Simulation summary

r²SCAN run on Y₂Hf₂N₃ (201̄) surface (space group No. 12) finished: E_vac − EF = 3.04 eV